Computed values

We ran B2GP-PLYP-D3(BJ)//ωB97X-D3(BJ) on the gas-phase ion-pair formation e⁻ + TaO(OH)3 → Ta(OH)3⁺ + O⁻ + e⁻ (remark: not checked against measurements) and found that its 0 K thermochemical limit for the reaction is 13.04 eV.

We ran r²SCAN with spin–orbit coupling on La2PBr2 in P-3m1, no. 164 (geometry optimized at the r²SCAN level) (remark: without dispersion, so weakly bound layers or chains may lie too far apart) and found that its (ρ₀λ)_a, constant mean free path is 23.1 ×10⁻¹⁶ Ω m², its ρλ along the c axis at constant λ is 2530 ×10⁻¹⁶ Ω m² and its constant-mean-free-path ρλ (harmonic mean over the three principal axes) is 34.5 ×10⁻¹⁶ Ω m².

We ran r2SCAN meta-GGA on the 11 non-hydroxyl O atoms (those within 4 Å of the defect) at interstitial H (charge -1; as a hydroxyl; nearest metals In at 2.6 Å, In at 2.7 Å, In at 3.0 Å, In at 3.1 Å and In at 3.2 Å) in a-In2O3 (remark: not checked against measurements; a learned potential made the glass; it may ionize in a larger cell; metals trap two of the electrons, and in HSE06 such forms are almost never as stable as charge +1; includes a lasting rearrangement of the glass; without the cell's charged background, about 0.2 eV higher per unit of positive charge) and found that its average initial-state O 1s BE shift vs. the same atoms in the defect-free cell is -0.14 eV.

When the polar dissociation of an isolated SnH3Cl molecule to SnH2Cl⁺ and H⁻ by electron impact is calculated with CCSD(T)//ωB97X-D3(BJ) (remark: not checked against measurements), the 0 K thermochemical limit for the reaction is 10.29 eV.

When a Ga atom (bonded to 4 O at 1.82 to 1.86 Å) in InGaZnO4 (amorphous, low density, 5.24 g/cm³) (pristine, quenched model 7) is calculated with HSE06 on r²SCAN geometries (remark: such values missed their lab check; a learned potential made the glass), the NQCC C_Q for Ga-71 is -14.3 MHz.

We ran TASK on r²SCAN geometries on diamond-cubic Ge (Fd-3m) with 3.12% of its atoms replaced by In (1.4×10²¹ cm⁻³) (neutral dopants arranged periodically, fixed undoped r2SCAN cell, without spin-orbit interaction, E_c evaluated at L) (remark: not checked against measurements) and found that its Fermi level position below the valence band maximum is 0.509 eV and its energy difference between the conduction band edge and the Fermi level (E_c − E_F) is 1.181 eV.

We ran LAK on r²SCAN geometries on R3m-phase InGaZnO4 doped on the Zn site at Y/(Y + Zn) = 25 at.% (3.1×10²¹ Y atoms/cm³) (periodically doped crystal, Ga and Zn segregated by layer, neutral dopants, cell held at the pristine r2SCAN size and shape, no spin-orbit interaction) (remark: not checked against measurements) and found that its CBM energy of the doped crystal relative to the pristine CBM, after alignment at the host cores is 0.030 eV, its Bloch spectral weight of the CB edge is 93 % and its percentage contribution of yttrium to the conduction band minimum (CBM) is 3.1 %.

We ran LAK on interstitial O in a stack of amorphous HfO2 between Pt(111) electrodes (9.3 Å from the electrode's outer plane at interface 2, in the amorphous HfO2, 9.9×10¹³ per cm²) (remark: one site in one model; the defect moves or rebonds away from this site; includes another atom's leaving its site; run without spin) and found that its number of electrons the electrode gains from the defect, from Bader analysis is -0.92 and its Bader charge of the O atom is -1.38 e.

We ran r²SCAN+rVV10 on rescaled rev-vdW-DF2 geometries on As_Mo in Mo(110) (site depth 4.4 Å) (remark: the same calculation in rev-vdW-DF2 missed its lab check on pure metals) and found that its reaction energy of As-for-Mo substitution by AsH3 gas, with 3/2 H2(g) and solid Mo as by-products is -0.24 eV.

We ran B2GP-PLYP-D3(BJ)//ωB97X-D3(BJ) on gas-phase TaOI fragmenting into TaI and atomic oxygen (remark: not checked against measurements; a ground state's spin is unsure) and found that its bond dissociation energy at 0 K is 8.57 eV.

When the reaction CHC(a) → C2(a) + H(a) on Al-terminated γ-TiAl(110) is calculated with rev-vdW-DF2 (remark: this method missed its lab check), the activation energy (E_a) relative to the adsorbed reactant state is 1.28 eV.

We ran r²SCAN-D4//ωB97X-D3(BJ) on the gas-phase dissociative ionization e⁻ + GeCl(NH2)3 → GeCl(NH2)2⁺ + NH2 + 2 e⁻ (remark: not checked against measurements) and found that its 0 K thermochemical limit for the reaction is 10.38 eV.